Simulation summary

Calculations on the reaction RuCpEt(CO)2 → C9H9O2Ru* + H* (by C-H scission, on the surface's metal atoms; RuCpEt(CO)2 = dicarbonyl(cyclopentadienyl)(ethyl)ruthenium) on clean distorted cubic-phase TaN(100) (1.54 nm² supercell, gas pressure 10 Pa) with transition-state theory on r2SCAN+rVV10 (remark: this method missed its lab check on sticking probabilities; a structure isn't fully relaxed; assumes that the H is carried off; the ideal slab's distortion is peculiar to this cell; with estimated vibrations) yield a log10(net TOF / s⁻¹) at 150 °C, without competing reactions of -2.9, a log10(net TOF / s⁻¹) at 250 °C, without competing reactions of 0.2, a log10(net TOF / s⁻¹) at 350 °C, without competing reactions of 2.3 and a log10(net TOF / s⁻¹) at 450 °C, without competing reactions of 3.6.
Calculations on the reaction [C4H11O3Si]* + Mo(CO)6 → [C4H11O3Si]Mo(CO)5* + CO at a full inhibitor layer of butyltrihydroxysilane (bound by Si(nBu)(OH)3 → SiC4H11O3* + ½ H2; 5.6 per nm²), less one molecule per cell, on clean TiN(100) surface (simulation cell cross-section 1.78 nm²) with r2SCAN+rVV10 (remark: not checked against measurements) yield an adsorbed-product state energy with respect to the isolated reactants of 1.21 eV.
Calculations on MoCl5 adsorbed on a full inhibitor layer of aniline (bound by aniline + OH* → C6H6N* + H2O; 3.3 per nm²), less one molecule per cell, on hydroxylated (0001) surface of hexagonal La2O3 with 10.0 OH groups per nm² (simulation cell cross-section 1.20 nm²) with optB88-vdW//r2SCAN+rVV10 (remark: not checked against measurements; the adsorbed precursor is ionized, so this holds only at about one per cell; the slab has a lower form; the surface has many forms, and lower ones may exist) yield an energy change on adsorption of the intact molecule (negative if bound) of -1.43 eV.
Calculations on the initial uptake of dicarbonyl(cyclopentadienyl)cobalt with no inhibitor on bare Mo(110) surface relative to amorphous SiO2 with 4.1 OH nm⁻² (10 Pa precursor partial pressure) with transition-state theory on optB88-vdW//r2SCAN+rVV10 (no better than guessing on published processes) (remark: r2SCAN+rVV10 missed its lab check on sticking probabilities; first steps on ideal surfaces, not a film's selectivity; one patch of a glass that a learned potential made; the slab has a lower form; this approach missed its lab check on selectivity; uptake on Mo(110) may be too high; uptake on SiO2 may be too low) yield a log10 of the ratio of the uptake rate on Mo(110) to that on SiO2 at 150 °C of 14.1, a log10 of the ratio of the uptake rate on Mo(110) to that on SiO2 at 250 °C of 12.3 and a log10 of the ratio of the uptake rate on Mo(110) to that on SiO2 at 350 °C of 11.0.
With optB88-vdW//r2SCAN+rVV10, we obtain for the reaction Ru(EtCp)2 → C14H17Ru* + H* (by C-H scission; Ru(EtCp)2 = bis(ethylcyclopentadienyl)ruthenium) at a full inhibitor layer of imidazole (bound by imidazole → C3H3N2* + ½ H2; 4.4 per nm²) on bare Ru(0001) (1.57 nm² cell) (remark: not checked against measurements; the inhibitors move aside, over an unknown barrier) an adsorbed-product state energy with respect to the isolated reactants of 0.66 eV.
Calculations on H2O adsorbed on a full inhibitor layer of 3-hexyne (bound by hexyne → C6H9* + ½ H2; 3.4 per nm²) on bare cobalt(0001) (1.47 nm² supercell, gas pressure 10 Pa) with transition-state theory on r2SCAN+rVV10 (remark: this method missed its lab check on layers' densities and losses) yield a common logarithm of the fraction of sites occupied by the intact molecule at equilibrium at 250 °C, disregarding reactions of -7.6.
With transition-state theory on r2SCAN+rVV10, we obtain for the reaction [C4H9S]* + MoCl5 → Cl* + [C4H9S]MoCl4 at a full inhibitor layer of butanethiol (bound by BuSH + F* → C4H9S* + HF; 4.2 per nm²), less one molecule per cell, on amorphous HfO2 with 6.7 F per nm² (1.19 nm² cell, gas at 10 Pa) (remark: not checked against measurements; from a constrained structure, not a true saddle; one patch of a glass that a learned potential made; the slab has a lower form; the top may be a constrained point on the way into the layer; with estimated vibrations) a log10(net TOF / s⁻¹) at 250 °C, without competing reactions of 2.0, a log10(net TOF / s⁻¹) at 400 °C, without competing reactions of 1.2 and a log10(net TOF / s⁻¹) at 550 °C, without competing reactions of 0.7.
Calculations on the reaction Ru(chd)(CO)2* + H2 → Ru(chd)(CO)(H2)* + CO on amorphous Al2O3 surface with 7.2 OH per nm², after dissociative adsorption Ru(chd)(CO)3 → Ru(chd)(CO)2* + CO (1.11 nm² supercell, gas pressure 10 Pa) with transition-state theory on HSE06-D3(BJ)//r2SCAN+rVV10 (remark: not checked against measurements; one patch of a glass that a learned potential made; the ligand could probably leave far faster unaided; the slab has a lower form) yield a decadic logarithm of the rate coefficient in s⁻¹ for reaction out of the adsorbed state at 250 °C of -4.2.
With transition-state theory on optB88-vdW//r2SCAN+rVV10, we obtain for the reaction RuCpEt(CO)2 → Ru(C5H5)(CO)2* + Et* (RuCpEt(CO)2 = dicarbonyl(cyclopentadienyl)(ethyl)ruthenium) on bare copper(111) (0.88 nm² supercell, gas pressure 10 Pa) (remark: r2SCAN+rVV10 missed its lab check on sticking probabilities; a lower path may exist; the product can fall back, so it assumes a further step that takes 1 s; the saddle may be that of another motion) a log10(net TOF / s⁻¹) at 150 °C, without competing reactions of -2.4, a log10(net TOF / s⁻¹) at 250 °C, without competing reactions of -2.4, a log10(net TOF / s⁻¹) at 350 °C, without competing reactions of -3.8 and a log10(net TOF / s⁻¹) at 450 °C, without competing reactions of -5.1.
Calculations on the reaction MoOF3* + H2 → MoHOF2* + HF on amorphous WO3 with 4.1 OH per nm² (a model of tungsten's native oxide), carrying the product of O-H* + MoOF4 → O-MoOF3* + HF (1.46 nm² cell) with r2SCAN+rVV10 (remark: one patch of a glass that a learned potential made; the precursor's own reaction is doubtful) yield a H–F separation at the saddle point for the bond that forms of 1.16 angstrom, a Mo–H separation at the saddle point for the bond that forms of 1.93 angstrom, a H-H distance at the transition state, for a bond that the reaction breaks of 0.97 angstrom, a Mo–F separation at the saddle point for the bond that breaks of 3.56 angstrom, a TS imaginary frequency (lower bound) of 360 cm^-1 and a zero-point energy correction to the transition-state energy relative to the separated reactants of 0.05 eV.
Calculations on the reaction Ru(EtCp)2 → C14H17Ru* + H* (by C-H scission; Ru(EtCp)2 = bis(ethylcyclopentadienyl)ruthenium) at a full inhibitor layer of (dimethylamino)trimethylsilane (bound by SiMe3(NMe2) + H* → SiC3H9* + C2H7N; 2.7 per nm²), less one molecule per cell, on a-MoO3 with 4.1 OH/nm² (Mo native oxide model) (simulation cell cross-section 1.46 nm²) with rev-vdW-DF2//r2SCAN+rVV10 (remark: not checked against measurements; a surface atom is drawn up, over an unknown barrier; one patch of a glass that a learned potential made) yield an adsorbed-product state energy with respect to the isolated reactants of 0.03 eV.
With transition-state theory on optB88-vdW//r2SCAN+rVV10, we obtain for bis(ethylcyclopentadienyl)ruthenium adsorbed on bare Pnma-NiSi(010) (b < a, c) (1.13 nm² supercell, gas pressure 10 Pa) (remark: not checked against measurements; crowded by its periodic images; the adsorbed molecule has a nearly broken bond; the slab has a lower form) a common logarithm of the fraction of sites occupied by the intact molecule at equilibrium at 250 °C, disregarding reactions of 0.0.
Calculations on the reaction Ru(EtCp)2 → RuC14H17* + H* (Ru(EtCp)2 = bis(ethylcyclopentadienyl)ruthenium) at a full inhibitor layer of (dimethylamino)trimethylsilane (bound by SiMe3(NMe2) → SiC3H9* + C2H6N*; 0.7 per nm²) on amorphous SiO2 dried to 1.4 free OH per nm², with strained Si atoms exposed (simulation cell cross-section 1.45 nm²) with HSE06-D3(BJ)//r2SCAN+rVV10 (remark: not checked against measurements; an unconfirmed saddle; one patch of a glass that a learned potential made; the slab has a lower form) yield an apparent barrier (transition state vs. separated reactants) of 0.87 eV and a reaction barrier from the adsorbed state of 2.04 eV.
With transition-state theory on rev-vdW-DF2//r2SCAN+rVV10, we obtain for H2O adsorbed on a full inhibitor layer of ethanol (bound by EtOH + OH* → C2H5O* + H2O; 5.7 per nm²) on wurtzite CoO(0001) with 5.7 bridging OH per nm² (a model of cobalt's native oxide) (1.40 nm² cell) (remark: r2SCAN+rVV10 missed its lab check on layers' densities and losses; includes a rearrangement of the surface; the reference surface relaxed to a lower form; this method nearly closes the oxide's gap) an Ea(molecular desorption, 250 °C) in the Arrhenius rate law of 0.67 eV, a base-10 logarithm of the rate constant for desorption of the intact molecule in s⁻¹ at 150 °C of 9.5, a base-10 logarithm of the rate constant for desorption of the intact molecule in s⁻¹ at 250 °C of 11.1, a base-10 logarithm of the rate constant for desorption of the intact molecule in s⁻¹ at 350 °C of 12.1 and a base-10 logarithm of the rate constant for desorption of the intact molecule in s⁻¹ at 450 °C of 12.8.
With transition-state theory on r2SCAN+rVV10, we obtain for the reaction Ru(tmm)(CO)3 → C7H5O3Ru* + H* (by C-H scission; Ru(tmm)(CO)3 = tricarbonyl(trimethylenemethane)ruthenium) at a full inhibitor layer of butylphosphonic acid (bound by BuPO3H2 → PC4H10O3* + ½ H2; 4.8 per nm²), less one molecule per cell, on bare platinum(111) (1.67 nm² supercell, gas pressure 10 Pa) (remark: not checked against measurements; an unconfirmed saddle; the reference layer relaxed to a lower form; with estimated vibrations) an Arrhenius Ea of the reaction from the adsorbed state at 250 °C of 1.08 eV, a log10(ν / s⁻¹) of the reaction out of the adsorbed state at 250 °C of 11.8, a decadic logarithm of the rate coefficient in s⁻¹ for reaction out of the adsorbed state at 250 °C of 1.4, a common logarithm of the rate coefficient for the reverse process (per second) at 250 °C of -7.6 and a decadic logarithm of the reaction probability per incident molecule at 250 °C of -9.9.
With r2SCAN+rVV10, we obtain for H2 adsorbed on O-Ru(C5H5)(CO)2*-bearing amorphous Ta2O5 (4.7 OH per nm²) from O-H* + Ru(C5H5)(C2H5)(CO)2 → O-Ru(C5H5)(CO)2* + C2H6 (simulation cell cross-section 1.27 nm²) (remark: not checked against measurements; one patch of a glass that a learned potential made; the slab has a lower form) an energy change on adsorption of the intact molecule (negative if bound) of -0.08 eV.
Calculations on the reaction Ru(EtCp)2 → C14H17Ru* + H* (by C-H scission, with the H going to the surface's N; Ru(EtCp)2 = bis(ethylcyclopentadienyl)ruthenium) on clean tetragonal W2N(001) with a β-Mo2N-type structure (simulation cell cross-section 1.46 nm²) with optB88-vdW//r2SCAN+rVV10 (remark: not checked against measurements; its electronic state is in doubt; the slab has a lower form) yield an adsorbed-product state energy with respect to the isolated reactants of -2.52 eV.
With transition-state theory on r2SCAN+rVV10, we obtain for the reaction C5H4N* + H2 → pyridine + H* at a full inhibitor layer of pyridine (bound by pyridine → C5H4N* + H*; 3.8 per nm²) on clean (001) surface of C54-TiSi2 (1.57 nm² supercell, gas pressure 10 Pa) (remark: this method missed its lab check on layers' densities and losses; may be too slow, as its settled product isn't used; other bonds change too; the slab has a lower form) an Arrhenius activation energy of the gaseous product's desorption step, 250 °C of 1.20 eV, a log10 of the prefactor of desorption of the gaseous product in s⁻¹ at 250 °C of 17.1 and a log10 of the desorption rate constant of the gaseous product in s⁻¹ at 250 °C of 5.6.
With optB88-vdW//r2SCAN+rVV10, we obtain for H2 adsorbed on Si(100)-(2×1), with one H on each dimer atom, carrying the product of RuO4 → RuO3* + O* (with further changes of bonds, opening one of the surface's Si-Si bonds, with one of its O inserted into a bond of the surface) (simulation cell cross-section 1.18 nm²) (remark: not checked against measurements; the precursor's own reaction is doubtful; the reference surface relaxed to a lower form) an energy change on adsorption of the intact molecule (negative if bound) of -0.09 eV.
With transition-state theory on r2SCAN+rVV10, we obtain for the reaction N-H* + HfCp(NMe2)3 → N-Hf(C5H5)(NMe2)2* + HNMe2 (HfCp(NMe2)3 = (cyclopentadienyl)tris(dimethylamido)hafnium) on β-Si3N4(0001) surface with 6.0 Cl atoms and 6.0 NH groups per nm² (1.50 nm² supercell, gas pressure 10 Pa) (remark: this method missed its lab check on sticking probabilities; a higher saddle may lie on the way; an unconfirmed saddle; an upper limit; with estimated vibrations) a log10(ν / s⁻¹) of the reaction out of the adsorbed state at 250 °C of 8.5 and a decadic logarithm of the rate coefficient in s⁻¹ for reaction out of the adsorbed state at 250 °C of -23.9.
Calculations on tetrakis(dimethylamido)hafnium adsorbed on a full inhibitor layer of aniline (bound by aniline → C6H6N* + ½ H2; 2.7 per nm²) on bare tungsten(110) (1.48 nm² supercell, gas pressure 10 Pa) with transition-state theory on r2SCAN+rVV10 (remark: not checked against measurements; with estimated vibrations) yield a common logarithm of the fraction of sites occupied by the intact molecule at equilibrium at 250 °C, disregarding reactions of -6.7.
With transition-state theory on rev-vdW-DF2//r2SCAN+rVV10 (no better than guessing on published processes), we obtain for the initial uptake of (1-ethyl-1,4-cyclohexadiene)(ethylbenzene)ruthenium with no inhibitor on bare Ru(0001) surface relative to amorphous Ta2O5 with 4.7 OH nm⁻² (10 Pa precursor partial pressure) (remark: this method missed its lab check on sticking probabilities; first steps on ideal surfaces, not a film's selectivity; one patch of a glass that a learned potential made; the limits are for a further step that takes 1 s or no time; the slab has a lower form; this approach missed its lab check on selectivity; uptake on Ru(0001) may be too high; uptake on Ta2O5 is rough) a maximum log10 ratio of uptake rates, Ru(0001) over Ta2O5, at 150 °C (upper bound) of 11.6, a maximum log10 ratio of uptake rates, Ru(0001) over Ta2O5, at 250 °C (upper bound) of 10.4 and a maximum log10 ratio of uptake rates, Ru(0001) over Ta2O5, at 350 °C (upper bound) of 9.5.
Calculations on the reaction CoCp2 → C10H9Co* + H* (by C-H scission; CoCp2 = bis(cyclopentadienyl)cobalt) on bare molybdenum(110) (simulation cell cross-section 1.12 nm²) with rev-vdW-DF2//r2SCAN+rVV10 (remark: not checked against measurements) yield a reaction energy from the separated reactants to the adsorbed products, with the surface annealed of -4.78 eV.
Calculations on the reaction Hf(NMe2)4 → Hf(NMe2)3* + NMe2* (Hf(NMe2)4 = tetrakis(dimethylamido)hafnium) on bare Rh(111) (0.99 nm² cell, gas at 10 Pa) with transition-state theory on rev-vdW-DF2//r2SCAN+rVV10 (remark: this method missed its lab check on sticking probabilities; crowded by its periodic images; its electronic state is in doubt; r2SCAN+rVV10's magnetism here may be an artefact; with estimated vibrations) yield a decadic logarithm of the rate coefficient in s⁻¹ for reaction out of the adsorbed state at 250 °C of 6.0.
With r2SCAN+rVV10, we obtain for the reaction O-H* + Hf(OtBu)4 → O-Hf(OtBu)3* + tBuOH (Hf(OtBu)4 = tetrakis(tert-butoxo)hafnium) on amorphous Si2N2O with 1.7 NH2, 3.4 OH and 3.4 NH per nm² (1.18 nm² cell) (remark: this method missed its lab check on barriers; crowded by its periodic images; its edge-sharing tetrahedra may be unusually reactive; one patch of a glass that a learned potential made; the slab has a lower form) an apparent barrier (transition state vs. separated reactants) of -0.99 eV.
With rev-vdW-DF2//r2SCAN+rVV10, we obtain for the reaction aniline → C6H6N* + H* (by C-H scission) on CoSi2(111) (bare, Si-Co-Si termination) (simulation cell cross-section 1.10 nm²) (remark: r2SCAN+rVV10 missed its lab check on barriers) a reaction barrier from the adsorbed state of 0.91 eV and an apparent barrier (transition state vs. separated reactants) of -0.13 eV.
With HSE06-D3(BJ)//r2SCAN+rVV10, we obtain for the reaction Ru(C6H6)(chd·H)* + H2 → RuH(C6H6)(chd·H)* + H* (with that H on an atom that held the fragment) on product state of O-H* + Ru(C6H6)(chd) → O-Ru(C6H6)(chd·H)* on a-TiO2 at 4.1 OH nm⁻² (simulation cell cross-section 1.46 nm²) (remark: not checked against measurements; a product has no bond to the surface, and might desorb; one patch of a glass that a learned potential made; other bonds change too) an adsorbed-product state energy with respect to the isolated reactants of -0.13 eV.
Calculations on the reaction O-H* + CoCp2 → O-Co(C5H5)* + CpH (CoCp2 = bis(cyclopentadienyl)cobalt) on disordered RuO2 layer on Ru(0001), with 3.8 OH per nm² (a model of ruthenium's native oxide) (simulation cell cross-section 1.57 nm²) with r2SCAN+rVV10 (remark: this method missed its lab check on barriers; crowded by its periodic images; one patch of a glass that a learned potential made; the adsorbed molecule is an ion) yield a reaction barrier from the adsorbed state of 2.27 eV.